We ran HSE12s on EuZn in Pnma and found that its density of states within about 0.4 eV of the Fermi level is 0.742 states/eV per atom, its spin polarisation near the Fermi level is 24.75 % and its largest spin moment on one atom is 7.106 μB.